DFT results

Within r2SCAN on PBEsol geometries, vacancies created by randomly removing Zr atoms in AlZr [Cmcm] (12% of Zr sites, equivalent to 6.2 per 100 total lattice sites) (remark: many defects may have changed form on relaxing) is found to have a rough share of the projected density of states at the Fermi level (on Zr) of 92 % and a rough share of the projected density of states at the Fermi level (on Al) of 8 %.

a-Ir65Si35 (from a melt-quench simulation) was studied in r2SCAN on PBEsol geometries (remark: not fully relaxed; a learned potential made the glass), where its rough share of the projected density of states at the Fermi level (on Ir) equals 97 % and its rough share of the projected density of states at the Fermi level (on Si) equals 3 %.

Within r2SCAN on PBEsol geometries, randomly distributed N interstitials in Cu (copper) [Fm-3m] (2.9 defects per 100 lattice sites) is found to have a rough share of the projected density of states at the Fermi level (on Cu) of 97 % and a rough share of the projected density of states at the Fermi level (on N) of 3 %.

Antisite disorder in Re2Al [I4/mmm] (long-range order parameter 0.74, where 1 is ordered and 0 random) was studied in r2SCAN on PBEsol geometries (remark: a cell changed shape, which a film might not allow), where its rough share of the projected density of states at the Fermi level (on Al) equals 1 % and its rough share of the projected density of states at the Fermi level (on Re) equals 99 %.

Within r2SCAN on PBEsol geometries, randomly distributed O interstitials in Ir (iridium) [Fm-3m] (2.9 defects per 100 lattice sites) is found to have a rough share of the projected density of states at the Fermi level (on Ir) of 100 % and a rough share of the projected density of states at the Fermi level (on O) of 0.0 %.

Within r2SCAN on PBEsol geometries, Si randomly substituted for Ta in TaN (tantalum nitride) [P-6m2] (6% of Ta sites, equivalent to 2.9 per 100 total lattice sites) is found to have a rough share of the projected density of states at the Fermi level (on Ta) of 85 %, a rough share of the projected density of states at the Fermi level (on N) of 13 % and a rough share of the projected density of states at the Fermi level (on Si) of 1 %.

Cu randomly substituted for Ru in RuAl (ruthenium aluminide) [Pm-3m] (24% of Ru sites, equivalent to 11.8 per 100 total lattice sites) was studied in r2SCAN on PBEsol geometries, where its rough share of the projected density of states at the Fermi level (on Ru) equals 90 %, its rough share of the projected density of states at the Fermi level (on Al) equals 2 % and its rough share of the projected density of states at the Fermi level (on Cu) equals 8 %.

Within r2SCAN on PBEsol geometries, randomly distributed O interstitials in PtSi (platinum silicide) [Pnma] (6.0 defects per 100 lattice sites) (remark: the perfect host distorts too; many defects may have changed form on relaxing) is found to have a rough share of the projected density of states at the Fermi level (on Si) of 21 %, a rough share of the projected density of states at the Fermi level (on Pt) of 77 % and a rough share of the projected density of states at the Fermi level (on O) of 3 %.